Formula & Space group & Functional & Result \\
\hline
La$_{3}$NiPt$_{2}$Sn$_{3}$ & P$\bar{6}$2m, hexagonal & r2SCAN & shortest Ni–Sn bond length 2.75 Å; shortest Pt–Sn bond length 3.00 Å; shortest La–Pt bond length 3.10 Å \\
LiLu(CN$_{2}$)$_{2}$ & Pbcn, orthorhombic & r2SCAN & shortest C–N bond length 1.21 Å; shortest Li–N bond length 2.20 Å; shortest Lu–N bond length 2.26 Å \\
Sc₂SmRb₃Te₆ & No. 12 & r2SCAN+rVV10 & shortest Sc–Te bond length 2.97 Å; shortest Sm–Te bond length 3.12 Å; shortest Rb–Te bond length 3.53 Å \\
Zr$_{13}$Ti$_{2}$ & P$\bar{1}$, triclinic & r2SCAN & shortest Zr–Ti bond length 2.82 Å; NN Zr–Zr separation 2.89 Å \\